formula; space group; functional; remark; speed of sound (longitudinal, polycrystalline) [km/s]; isotropic aggregate VS [km/s]; θD from elastic constants [K]
B1 Ga3 P4; Amm2; SG4; -; 6.689; 3.922; 497.3
Ag4 Pd1 Rh1; Pmmm; GGA-PBEsol; -; 4.388; 2.089; 279.4
tungsten triselenide; Im-3; PET-OMAD-S (machine-learned potential); -; 4.103; 2.334; 276.0
Ir1 Mg3 Rh2; Cmmm; GGA-PBEsol; -; 4.977; 2.650; 360.3
As4 Pb1 Rb4 Sn1; I222; GGA-PBEsol; -; 2.481; 1.213; 122.1
Al1 C1 Y1; Cmcm; GGA-PBEsol; -; 6.861; 4.144; 541.8
Al2 Ga3 In1 N6; Pmm2; GGA-PBEsol; -; 7.539; 4.224; 617.3
Ag1 Ti5; Cmmm; GGA-PBEsol; -; 5.362; 2.403; 316.3
Ir1 La1 Pd1 Y1; F-43m; PET-OMat-S (machine-learned potential); -; 3.595; 1.579; 188.2
Cr4 Ga1 Ni1 S8; F-43m; PET-OMat-S (machine-learned potential); -; 5.950; 3.383; 432.7
Al1 As3 Ga1 In1; Pmm2; GGA-PBEsol; -; 4.770; 2.676; 305.6
Mn1 Pb1 Rh1 Ti1; F-43m; PET-OMat-S (machine-learned potential); -; 4.797; 2.394; 319.4
C2 Co1 Sc1; Amm2; GGA-PBEsol; -; 8.055; 4.510; 689.2
Ge4 Hf1 Ni4 Ti2 Zr1; Pm; GGA-PBEsol; -; 5.871; 3.330; 442.4
YLuTa2O8; C2; GGA-PBEsol; -; 5.558; 2.971; 432.9
Ag1 Cu3 Mg4 Sb4; P-43m; r²SCAN; -; 4.561; 2.533; 306.8
Cu4 Hf1 Hg1; F-43m; MACE-MPA-0 (machine-learned potential); -; 4.104; 2.134; 291.9
La4Ir4NiPd; C2/m; GGA-PBEsol; -; 3.694; 1.502; 184.2
Mo6PtRh; Pm-3; PET-OMAD-S (machine-learned potential); -; 5.670; 2.759; 373.6
Mg2ZnCdO4; I-4; GGA-PBEsol; -; 5.964; 2.729; 391.6
Be3 Se5 Te1 Zn3; Cm; GGA-PBEsol; doubtful: it relaxed to a cell whose proportions differ from the given one's by over 8%; 4.754; 2.647; 320.8
Cu1 Pd1; R-3m; r²SCAN; -; 4.960; 2.474; 347.8
Ca3SiO5; P-43m; rigid-ion Morse (force field); -; 6.978; 3.397; 471.9
MgCd3Te2S2; Fmm2; AM05; -; 3.697; 1.760; 191.1